An O atom (bonded to 1 In, 1 Ga and 1 Zn; 3.39 Å from the defect) at an O vacancy holding one H (charge +1; as H on metal; the missing O was bonded to 2 Ga and 1 Zn; nearest metals Zn at 2.0 Å, Ga at 2.5 Å, Ga at 3.3 Å, In at 3.6 Å and In at 3.7 Å) in amorphous InGaZnO4 of low density (4.75 g/cm³) was studied in r2SCAN (remark: such values missed their lab check; a learned potential made the glass; includes a lasting rearrangement of the glass), where its ¹⁷O quadrupole coupling C_Q (eQV_zz/h) equals 5.73 MHz and its electric field gradient asymmetry parameter equals 0.42.